Computed values

Q: What does PET-OMAD-S (machine-learned potential) give for a neutral ruthenium vacancy defect (site 2 of 3) in Ti<sub>2</sub>Ru<sub>3</sub>Ir<sub>3</sub>Al<sub>4</sub> (space group #44) (24-atom cell, chemical potentials of the pure elements)?
A: The defect formation energy is 2.21 eV.

Task: estimate the PET-OMAD-S (machine-learned potential) result for a neutral Rh vacancy (site 4 of 4) in SrLa3Rh8 (space group R3m) (36-atom cell, from the pure elements).
Answer: defect formation energy 1.54 eV

Task: estimate the HSE06 hybrid DFT result for the neutral aluminum self-interstitial in LiHg<sub>2</sub>AlSe<sub>4</sub> (space group #82) (40-atom cell, chemical potentials of the pure elements) (remark: doubtful: it includes the strain energy of another functional's geometry).
Answer: defect formation energy 1.85 eV

Q: What does DFT (PBEsol) give for a neutral In-on-Al antisite in InGa2AlSb4 (space group P-4m2) (32-atom cell, from the pure elements)?
A: The defect formation energy is 0.14 eV.

Q: What does r2SCAN meta-GGA give for a neutral strontium vacancy defect in SrLaY<sub>2</sub>Co (space group #123) (30-atom cell, chemical potentials of the pure elements)?
A: The defect formation energy is 1.15 eV.

Task: estimate the r2SCAN meta-GGA result for a neutral silver-on-zinc antisite defect in Ag<sub>2</sub>ZnCl<sub>4</sub> (space group #82) (35-atom cell, chemical potentials of the pure elements).
Answer: defect formation energy 3.02 eV

Task: estimate the SOGGA result for a neutral germanium-on-cobalt antisite defect in Hf<sub>3</sub>Co<sub>4</sub>Ge<sub>2</sub>Si<sub>2</sub> (space group #71) (33-atom cell, chemical potentials of the pure elements) (remark: doubtful: it includes the strain energy of another functional's geometry).
Answer: defect formation energy 0.99 eV

Task: estimate the r2SCAN meta-GGA result for a neutral Ag vacancy (site 3 of 3) in Ag5Cu2 (space group I4/mmm) (35-atom cell, Ag-rich).
Answer: defect formation energy 0.84 eV

Q: What does HSE06 hybrid DFT give for a neutral fluorine vacancy defect (next to 2 Ca, 8 F, 1 Na and 1 Y) in NaCaYF<sub>6</sub> (space group #143) (27-atom cell, chemical potentials of the pure elements)?
A: The defect formation energy is 6.80 eV.

Q: What does r2SCAN meta-GGA give for a neutral cadmium-on-lead antisite defect (site 3 of 3) in Pb<sub>3</sub>CdSn<sub>2</sub>Se<sub>6</sub> (space group #1) (24-atom cell, chemical potentials of the pure elements)?
A: The defect formation energy is 0.18 eV.

Q: What does PET-OMat-S (machine-learned potential) give for a neutral Si interstitial in Hf3Co2NiSi3 (space group P3m1) (36-atom cell, from the pure elements)?
A: The defect formation energy is -1.52 eV.

Task: estimate the MACE-MPA-0+D3(BJ) (machine-learned potential) result for a neutral tellurium vacancy defect in ordered In<sub>0.5</sub>Ga<sub>0.5</sub>Se<sub>0.75</sub>Te<sub>0.25</sub> (space group #8) (48-atom cell, chemical potentials of the pure elements).
Answer: defect formation energy 1.94 eV

Q: What does HSE06 hybrid DFT give for a neutral germanium vacancy defect in CsGeBrI<sub>2</sub> (space group #1) (30-atom cell, chemical potentials of the pure elements) (remark: doubtful: it includes the strain energy of another functional's geometry)?
A: The defect formation energy is 1.19 eV.

Task: estimate the r²SCAN+D3(BJ)+SOC result for a neutral gallium vacancy defect (9-fold site) in SrPtGa<sub>6</sub> (space group #123) (32-atom cell, chemical potentials of the pure elements) (remark: doubtful: it includes the strain energy of another functional's geometry).
Answer: defect formation energy 1.53 eV

Q: What does DFT (PBEsol) give for a neutral arsenic vacancy defect (site 1 of 4) in ordered Zr<sub>0.75</sub>Ti<sub>0.25</sub>As (space group #156) (32-atom cell, chemical potentials of the pure elements)?
A: The defect formation energy is 3.66 eV.

Q: What does r2SCAN meta-GGA give for a neutral titanium-on-vanadium antisite defect in Hf<sub>2</sub>TiV<sub>2</sub>S<sub>10</sub> (space group #164) (45-atom cell, chemical potentials of the pure elements) (remark: doubtful: it includes the strain energy of another functional's geometry)?
A: The defect formation energy is -1.53 eV.

Q: What does HSE06 hybrid DFT give for a neutral bismuth vacancy defect (site 2 of 2) in Y<sub>5</sub>SbBi<sub>4</sub> (space group #71) (30-atom cell, chemical potentials of the pure elements) (remark: doubtful: it includes the strain energy of another functional's geometry)?
A: The defect formation energy is 3.15 eV.

Q: What does r2SCAN meta-GGA give for a neutral titanium-on-germanium antisite defect (site 2 of 2) in ordered Hf<sub>0.5</sub>Ti<sub>0.5</sub>GeO<sub>4</sub> (space group #44) (24-atom cell, chemical potentials of the pure elements)?
A: The defect formation energy is -4.86 eV.

Task: estimate the rev-vdW-DF2 result for the neutral nitrogen self-interstitial in ordered Hf<sub>0.5</sub>Ti<sub>2.5</sub>VN<sub>2</sub> (space group #6) (36-atom cell, chemical potentials of the pure elements) (remark: doubtful: it includes the strain energy of another functional's geometry).
Answer: defect formation energy -3.04 eV

Task: estimate the DFT (PBEsol) result for neutral interstitial nitrogen in Ag<sub>3</sub>In<sub>4</sub>Sn (space group #156) (32-atom cell, chemical potentials of the pure elements).
Answer: defect formation energy 1.51 eV

Task: estimate the DFT (PBEsol) result for a neutral sulfur-on-tin antisite defect (site 1 of 3) in Pb<sub>2</sub>Sn<sub>3</sub>HgS<sub>6</sub> (space group #1) (36-atom cell, chemical potentials of the pure elements).
Answer: defect formation energy 1.09 eV

Q: What does r2SCAN meta-GGA give for a neutral cobalt-on-titanium antisite defect (next to 1 Co, 5 Cu and 8 Ti) in Ti<sub>4</sub>RuCoCu<sub>2</sub> (space group #99) (32-atom cell, chemical potentials of the pure elements)?
A: The defect formation energy is 0.85 eV.

Q: What does SevenNet-l3i5 (machine-learned potential) give for a neutral Pd vacancy (12-fold site) in Y2Pd6B (space group P4/mmm) (36-atom cell, from the pure elements)?
A: The defect formation energy is 1.60 eV.

Task: estimate the HSE06 hybrid DFT result for a neutral hafnium vacancy defect (site 2 of 4) in a sheet of ordered HfS<sub>1.75</sub>Se<sub>0.25</sub> (36-atom cell, chemical potentials of the pure elements) (remark: doubtful: it includes the strain energy of another functional's geometry).
Answer: defect formation energy 9.17 eV

Q: What does r2SCAN meta-GGA give for a neutral palladium-on-germanium antisite defect in Ca<sub>3</sub>PdGa<sub>3</sub>Ge<sub>2</sub> (space group #157) (54-atom cell, chemical potentials of the pure elements)?
A: The defect formation energy is -0.27 eV.

Q: What does HSE06 hybrid DFT give for a neutral carbon vacancy defect (next to 6 Hf) in ordered Hf<sub>1.5</sub>Ti<sub>0.5</sub>CN (space group #12) (48-atom cell, chemical potentials of the pure elements) (remark: doubtful: it includes the strain energy of another functional's geometry)?
A: The defect formation energy is 1.24 eV.

Task: estimate the DFT-LDA result for a neutral Sc interstitial in Sc5CO5 (space group C2/m) (33-atom cell, from the pure elements) (remark: doubtful: it includes the strain energy of another functional's geometry).
Answer: defect formation energy -2.02 eV

Q: What does HSE06 hybrid DFT give for a neutral Ag vacancy (site 1 of 4) in MgAg8Sn2 (space group P-1) (33-atom cell, from the pure elements) (remark: doubtful: it includes the strain energy of another functional's geometry)?
A: The defect formation energy is 0.53 eV.

Task: estimate the OFR2 result for the neutral lanthanum self-interstitial in LaFeAl<sub>11</sub> (space group #2) (26-atom cell, chemical potentials of the pure elements) (remark: doubtful: it includes the strain energy of another functional's geometry).
Answer: defect formation energy 4.04 eV

Task: estimate the optB88-vdW result for a neutral iridium-on-scandium antisite defect in Sc<sub>2</sub>IrBiO<sub>8</sub> (space group #65) (24-atom cell, chemical potentials of the pure elements) (remark: not the ground state; doubtful: it includes the strain energy of another functional's geometry).
Answer: defect formation energy 6.97 eV

Task: estimate the vdW-DF-C09 result for a neutral zinc vacancy defect in MgCdZnO<sub>3</sub> (space group #115) (48-atom cell, chemical potentials of the pure elements) (remark: doubtful: it includes the strain energy of another functional's geometry).
Answer: defect formation energy 6.50 eV

Task: estimate the SG4 result for a neutral aluminum-on-titanium antisite defect (site 1 of 2) in Ti<sub>4</sub>AlAsN<sub>2</sub> (space group #187) (32-atom cell, chemical potentials of the pure elements) (remark: doubtful: it includes the strain energy of another functional's geometry).
Answer: defect formation energy 2.67 eV